{"formula": "CoPt", "sg": "P63/mmc", "case": "spins alternating (10-10) planes", "xc": "WC", "remark": "doubtful: it includes the strain energy of another functional's geometry", "energy relative to the ferromagnetic start [meV per Co atom]": 235.0}